1. ZrTi₃N₄ [#65], dilute O impurity: DFT (r2SCAN) enthalpy of solution of O substituting for N -4.66 eV, ΔH_sol(O on N site) at saturation 0.46 eV, O_N defect relaxation volume ΔV_rel 1.0 Å3
2. eta-Ta₂N₃, dilute O impurity: DFT (r2SCAN) enthalpy of solution of O substituting for N -3.84 eV, ΔH_sol(O on N site) at saturation -0.02 eV, O_N defect relaxation volume ΔV_rel 0.5 Å3